r²SCAN gives a neutral vacant Sb site (Vac(Sb)) (site 1 of 2) in Sr₂Sb₂O₇ weberite (44-atom simulation cell) (remark: doubtful: two programs disagree under PBEsol) a max. atomic spin moment ms of 0.928 μ_B.
r²SCAN predicts that Co₃CsO₆ (space group C2/m, no. 12) has a magnetic moment of 0.2 μ_B/atom.
HSE12 predicts that Pd₃VTi₄ (space group P4/mmm, no. 123) has a DOS near EF (about ±0.2 eV) of 0.706 states/eV per atom.
PBEsol gives the (101̄0) face of Fe₃Y₂Si (space group P6₃/mmc, no. 194) (4.4-Å-thick slab) a DOS near EF (about ±0.2 eV) of 0.767 states/eV per atom and a spin polarization P close to the Fermi level of -33.82 %.